Computed values

Q: What does DFT-r2SCAN give for Cl substituting for Sc at the coincidence interface of Al<sub>3</sub>Sc(111) with N-terminated TiN(111) (A = 0.87 nm² per solute, coincidence lattice of 1:4 surface meshes, azimuthal rotation 0°, TiN strained by -3.4% and -3.4%) (remark: not checked against measurements; an idealized interface, with no sites tried inside the TiN)?
A: The segregation energy from a substitutional site in bulk Al3Sc (negative if bound) (most stable site) is -1.25 eV.

Task: estimate the DFT-r2SCAN result for Cu_Sc at the Σ11 (113)[1-10] symmetric tilt boundary in L1_2-ordered Al<sub>3</sub>Sc (areal solute density 1/1.11 nm⁻²) (remark: not checked against measurements).
Answer: segregation energy from a substitutional site in bulk Al3Sc (negative if bound) (most stable site) -1.12 eV

Q: What does DFT-r2SCAN give for P_Sc substitutional defect at the coincidence-site interface of Al<sub>3</sub>Sc(111) and N-terminated WC-structured TaN(0001) (substituting at the Sc site of greatest compression, areal density one solute per 0.87 nm², 1:4 cell matching, rotation angle 0°, TaN in-plane strains of -1.6% and -1.6%) (remark: not checked against measurements; an idealized interface, with no sites tried inside the TaN)?
A: The segregation energy from a substitutional site in bulk Al3Sc (negative if bound) is -0.14 eV.

Task: estimate the RPBE result for the Si_Sc substitutional defect at the Al<sub>3</sub>Sc(111)/Ru(0001) coincidence-lattice interface (one solute atom per 0.87 nm², with Ru strained 2.7% and 2.7% to fit a 3:13 surface-cell match at 16.1° rotation) (remark: not checked against measurements; an idealized interface, with no sites tried inside the Ru; the solute relaxes over 1 Å off that site).
Answer: segregation energy from a substitutional site in bulk Al3Sc (negative if bound) (most stable site) -1.66 eV

Task: estimate the DFT-PBEsol result for P on the Sc site at the coincidence interface between Al<sub>3</sub>Sc(111) and O-terminated α-quartz SiO<sub>2</sub>(0001) (A = 0.87 nm² per solute, coincidence lattice of 3:4 surface meshes, azimuthal rotation 30°, SiO<sub>2</sub> strained by 1.7% and 1.7%) (remark: not checked against measurements; an idealized interface, with no sites tried inside the SiO2; the partner has distorted; a lower structure may exist; the solute relaxes over 1 Å off that site).
Answer: segregation energy from a substitutional site in bulk Al3Sc (negative if bound) (most stable site) -2.88 eV

Q: What does DFT-r2SCAN give for the Cl_Sc substitutional defect at the Al<sub>3</sub>Sc(111)/Ti(0001) coincidence-lattice interface (substitutional Sc site, distance to interface 0.4 Å, area per solute atom 0.87 nm², surface unit cell ratio 1:4, rotation angle 0°, Ti strain -1.6% and -1.6%) (remark: not checked against measurements; an idealized interface, with no sites tried inside the Ti)?
A: The segregation energy from a substitutional site in bulk Al3Sc (negative if bound) is -2.77 eV.

Task: estimate the DFT-r2SCAN result for S substituting for Sc at the metastable form of the coincidence interface of Al3Sc(111) with N-terminated wurtzite AlN(000-1) (one solute atom per 1.16 nm², matched at 4:13 surface cells, rotated by 13.9°, AlN strained by 3.2% and 3.2%) (remark: not checked against measurements; an idealized interface, with no sites tried inside the AlN; the clean interface may be only metastable; the solute relaxes over 1 Å off that site).
Answer: segregation energy from a substitutional site in bulk Al3Sc (negative if bound) (most stable site) -3.64 eV